Calculated properties

MoAsP [P1]; DFT-PBEsol; DOS near EF (about ±0.4 eV) 0.217 states/eV per atom; mixing enthalpy with respect to Cmc21 MoP2 and Cmc21 MoAs2 21.63 meV/atom
Be17Hf2 [R-3m], neutral Be vacancy (12-fold site), 38-atom cell; EV93; DOS near EF (about ±0.4 eV) 0.186 states/eV per atom